With HSE06, we obtain for ZnGaSnSb$_3$ [Imm2] (remark: doubtful) a theoretical energy band gap of 0.22 eV. Calculations on SnGeO$_4$ [Cmmm] (+1.2% biaxial strain in the (100) plane) with rigid-ion Morse (force field) yield a volume of 10.8 Å^3/atom. With HSE06, we obtain for ZrHg$_2$Sb [I-4m2] (-0.8% biaxial strain in the (001) plane) a volume of 22.0 Å^3/atom. Calculations on SrWAs$_3$ [C2/m] with PET-OMAD-S (machine-learned potential) yield an incompressibility of 40 GPa.